First-principles data

omega-Ti / GGA-PBEsol / D(E) averaged from about 0.4 eV below to about 0.4 eV above EF 1.121 states/eV per atom